{"formula": "Bi₃CuLa₅", "sg": "No. 193", "case": "Co dopant on a Cu site (CoCu), 1 out of 4", "xc": "r2SCAN+rVV10", "highest spin moment of any atom [μ_B]": 0.611}
{"formula": "I₆Na₂Re", "sg": "No. 162", "xc": "DFT-LDA", "remark": "not the ground state", "highest spin moment of any atom [μ_B]": 2.043}
{"formula": "Al₂PSb", "sg": "No. 160", "case": "neutral Al-on-Sb antisite (AlSb) (site 1 of 2), 72 atoms per supercell", "xc": "ωB97X", "highest spin moment of any atom [μ_B]": 0.218}
{"formula": "F₆RaRh", "sg": "No. 166", "case": "(11-20) surface, 7.6 Å slab", "xc": "r2SCAN meta-GGA", "highest spin moment of any atom [μ_B]": 0.631}
{"formula": "Li₂Na₂NpO₅", "sg": "No. 8", "case": "Pt dopant on a Na site (PtNa) (site 1 of 2), 1 out of 8", "xc": "LDA+U", "remark": "doubtful: the cells may be in different spin or electronic states, so their differences needn't come from the stated change", "highest spin moment of any atom [μ_B]": 1.397}
{"formula": "ErCrO4", "sg": "I41/a", "case": "(001) surface, 5.6 Å film", "xc": "HSE06 hybrid DFT", "highest spin moment of any atom [μ_B]": 2.978}
{"formula": "Al₂AsIn₂P₃", "sg": "No. 156", "case": "neutral missing In atom (VIn) (site 2 of 2), 32 atoms per supercell", "xc": "SOGGA", "highest spin moment of any atom [μ_B]": 0.253}
{"formula": "Br₆CsMnY", "sg": "No. 149", "case": "(11-20) surface, 10.5 Å slab", "xc": "EV93", "highest spin moment of any atom [μ_B]": 4.471}
{"formula": "SmCuO2", "sg": "R-3m", "xc": "HSE12s", "highest spin moment of any atom [μ_B]": 5.002}
{"formula": "double perovskite Ca₂InO₆Os", "xc": "AM05", "remark": "not the ground state", "highest spin moment of any atom [μ_B]": 1.837}
{"formula": "FeGeOS", "sg": "P212121", "case": "(010) surface, 7.2 Å film", "xc": "HISS", "highest spin moment of any atom [μ_B]": 3.349}
{"formula": "Cl₂CoF₂Na₂", "sg": "No. 12", "xc": "PBEsol+U", "highest spin moment of any atom [μ_B]": 2.634}
{"formula": "AlF₅V", "sg": "No. 71", "xc": "r2SCAN+D3(BJ)-ATM", "highest spin moment of any atom [μ_B]": 2.413}
{"formula": "La2O3-type N₃U₂", "case": "(0001) surface, 5.7 Å slab", "xc": "HSE06 hybrid DFT", "highest spin moment of any atom [μ_B]": 1.394}
{"formula": "EuH₂", "sg": "No. 62", "xc": "PBEsol+U+SOC", "highest spin moment of any atom [μ_B]": 6.678, "largest orbital moment magnitude on any atom [μ_B]": 0.042}
{"formula": "beta-NOTa", "case": "Re dopant on a Ta site (ReTa), 1 out of 8", "xc": "DFT (PBEsol)", "remark": "doubtful: two programs disagree under PBEsol", "highest spin moment of any atom [μ_B]": 1.297}
{"formula": "CuO₈P₂Sr₂", "sg": "No. 12", "case": "(001) surface, 12.6 Å slab", "xc": "r2SCAN+D3(BJ)-ATM", "remark": "not the ground state", "highest spin moment of any atom [μ_B]": 0.697}
{"formula": "Rb4Sr8Bi4O19F", "sg": "Fmmm", "xc": "DFT (PBEsol)", "remark": "doubtful", "highest spin moment of any atom [μ_B]": 0.019}
{"formula": "W2V2S7Se", "sg": "Cm", "xc": "HSE12s", "highest spin moment of any atom [μ_B]": 1.193}
{"formula": "As₄Fe", "sg": "No. 12", "case": "(010) surface, 11.2 Å slab", "xc": "HSE12s", "highest spin moment of any atom [μ_B]": 3.299}
{"formula": "Sb2Te5", "case": "neutral Sb-on-Te antisite (4-fold site) in a sheet, 35-atom cell", "xc": "r2SCAN meta-GGA", "highest spin moment of any atom [μ_B]": 0.085}
{"formula": "CrI₆TlV", "sg": "No. 149", "case": "(11-20) surface, 7.1 Å slab", "xc": "DFT (PBEsol)", "highest spin moment of any atom [μ_B]": 3.440}
{"formula": "Cl₅Cs₂IrO", "sg": "No. 63", "case": "(001) surface, 8.6 Å slab", "xc": "HISS", "highest spin moment of any atom [μ_B]": 0.863}
{"formula": "MnTe₄Zn₃", "sg": "No. 111", "xc": "r2SCAN meta-GGA", "highest spin moment of any atom [μ_B]": 4.295}
{"formula": "PbFCl-type CeClO", "sg": "No. 129", "case": "(100) surface, 4.0 Å slab", "xc": "PBEsol+U", "highest spin moment of any atom [μ_B]": 0.987}
{"formula": "F₆HfMn", "sg": "No. 148", "xc": "r2SCAN+rVV10", "remark": "doubtful: it relaxed to a cell whose proportions differ from the given one's by over 8%", "highest spin moment of any atom [μ_B]": 4.433}
{"formula": "InMg₂MoO₆", "sg": "No. 146", "xc": "DFT-LDA", "remark": "doubtful: the moment doesn't fit the electron count, so bands are partly filled on this k-mesh", "highest spin moment of any atom [μ_B]": 0.670}
{"formula": "Na3CoO2", "sg": "P42/mnm", "xc": "r2SCAN meta-GGA", "highest spin moment of any atom [μ_B]": 1.739}
{"formula": "trirutile Bi₂MgO₆", "case": "Pb dopant on a Bi site (PbBi), Pb doping level: 6.25%", "xc": "B1WC", "highest spin moment of any atom [μ_B]": 0.019}
{"formula": "CaMnC2O6", "sg": "R-3", "xc": "mBEEF", "highest spin moment of any atom [μ_B]": 4.599}
{"formula": "CrCu8", "sg": "I4/mmm", "case": "(100) surface, 7.6 Å film", "xc": "r2SCAN meta-GGA", "remark": "doubtful: the result may have an error that comes from the set-up or the analysis", "highest spin moment of any atom [μ_B]": 3.522}
{"formula": "AgMnNaTe₂", "sg": "No. 156", "xc": "TASK", "remark": "not the ground state", "highest spin moment of any atom [μ_B]": 4.538}